DFT results

Crystal, Space group, Case, Functional, Remark, Energy of formation [eV]
LiAlS2, P3m1, "neutral Al vacancy, 36-atom cell, from the pure elements", GGA-PBE, -, 4.8
B₂AsSb, No. 160, "neutral As vacancy (V(As)), supercell size: 28 atoms, reference: pure elements", SevenNet-0 (machine-learned potential), -, 4.0
PtCuAsS₂, No. 36, "neutral S vacancy (V(S)) (next to 2 Cu and 2 Pt), supercell size: 30 atoms, reference: pure elements", optB88-vdW, doubtful: it includes the strain energy of another functional's geometry, 2.5
GeSiS₂Se₂, No. 5, "neutral Si vacancy (V(Si)), supercell size: 30 atoms, reference: pure elements", PET-OMAD-S (machine-learned potential), -, 3.3
Y2O3, R-3c, "neutral O vacancy, 30-atom cell, O-rich", LDA, doubtful: it includes the strain energy of another functional's geometry, 7.4
TlAlPAs, No. 156, "neutral Tl self-interstitial (Tlᵢ), supercell size: 36 atoms, reference: pure elements", LDA, doubtful: it includes the strain energy of another functional's geometry, 2.1
GeSi2, Cm, "neutral Ge interstitial, 36-atom cell, Ge-rich", AM05, doubtful: it includes the strain energy of another functional's geometry, 2.7
Mg₂SnSiN₄, No. 82, "neutral Mg self-interstitial (Mgᵢ), supercell size: 32 atoms, reference: pure elements", revPBE, doubtful: it includes the strain energy of another functional's geometry, 5.6
Li₂AgIn, No. 216, "neutral Ag vacancy (V(Ag)), supercell size: 32 atoms, reference: pure elements", revTPSS, doubtful: it includes the strain energy of another functional's geometry, 1.1
MoSSe, No. 187, "neutral Mo vacancy (V(Mo)) (next to 6 Se), supercell size: 24 atoms, reference: pure elements", rVV10, -, 4.4
HgSnNP, No. 156, "neutral Sn on the Hg site (Sn(Hg)), supercell size: 36 atoms, reference: pure elements", optB88-vdW, doubtful: it includes the strain energy of another functional's geometry, -0.9
ordered Hf₀.₅Zr₀.₅O₂, No. 88, "neutral O vacancy (V(O)), supercell size: 24 atoms, reference: pure elements", r²SCAN+rVV10, doubtful: it includes the strain energy of another functional's geometry, 6.6
Sn5SiGe6, P31m, "neutral Sn vacancy (site 2 of 2), 36-atom cell, from the pure elements", GGA-PBEsol, doubtful, 1.7
MoSTe, No. 8, "neutral S vacancy (V(S)) (site 2 of 3), supercell size: 27 atoms, reference: pure elements", LDA, doubtful: it includes the strain energy of another functional's geometry, 3.5
CuAl₇, No. 10, "neutral Al vacancy (V(Al)) (site 1 of 5), supercell of 32 atoms, under copper-rich conditions", SevenNet-l3i5 (machine-learned potential), -, 0.4
As2Se3, -, "neutral Se vacancy (site 1 of 3) in a sheet, 30-atom cell, As-rich", PET-OMat-S (machine-learned potential), -, 0.9
1T-niobium(IV) sulfide, -, "neutral S self-interstitial (Sᵢ), biaxially strained by +1% in the (0001) plane, supercell of 27 atoms, niobium-rich", LDA, doubtful: it includes the strain energy of another functional's geometry, 3.5
Ti₄Pt₃NiSi₈, No. 6, "neutral Si vacancy (V(Si)) (next to 4 Pt and 2 Ti), supercell size: 32 atoms, reference: pure elements", GGA-PBEsol, doubtful: it includes the strain energy of another functional's geometry, 1.9
HfZr2TiO8, I-4, "neutral Ti vacancy, 48-atom cell, from the pure elements", PET-OMat-S+D3(BJ) (machine-learned potential), -, 15.0
Mg₂GeSiN₄, No. 82, "neutral Si vacancy (V(Si)), supercell size: 40 atoms, reference: pure elements", r²SCAN, -, 11.3
MgC₄H₄O₄, No. 5, "neutral O vacancy (V(O)) (site 1 of 2), supercell size: 26 atoms, reference: pure elements", LDA, doubtful: it includes the strain energy of another functional's geometry, 5.3
CsNbWO6, Imma, "neutral Cs vacancy, 36-atom cell, from the pure elements", r²SCAN, doubtful: it includes the strain energy of another functional's geometry, 5.9
CaFeOS, P63mc, "neutral Ca vacancy, 32-atom cell, from the pure elements", GGA-PBEsol, not the ground state, 5.1
NiAl₂, No. 164, "neutral Al vacancy (V(Al)), supercell of 27 atoms, under nickel-rich conditions", r²SCAN+rVV10, doubtful: it includes the strain energy of another functional's geometry, 1.4